rhombohedral Nb2Cr3Co [R-3m]
functional: DFT (PBEsol)
a-axis length: 4.722 Å
c: 12.25 Å

monoclinic Ag2VPO6 [C2/m], substitutional Hf impurity at the vanadium site (Hf_{V}), substitution level 1/4
functional: DFT (PBEsol)
a-axis length: 12.82 Å
lattice parameter b: 6.352 Å
c: 6.188 Å
⟨d⟩ from the doped site to its 2 NNs: 1.981 Å
relative change in volume per atom: 2.991 %

monoclinic Cd5S3Se2 [C2], substitutional Cu impurity at the Cd site (Cu_{Cd}) (site 1 of 3), substitution level 1/15
functional: DFT (r2SCAN)
a-axis length: 13.10 Å
lattice parameter b: 5.981 Å
c: 9.275 Å
⟨d⟩ from the doped site to its 4 NNs: 2.367 Å
relative change in volume per atom: -2.211 %

cubic Be3ZnSe4 [P-43m, No. 215], substitutional boron on the zinc site, 1 out of 8
functional: DFT (r2SCAN)
a-axis length: 5.265 Å
⟨d⟩ from the doped site to its 4 NNs: 2.132 Å
relative change in volume per atom: -1.545 %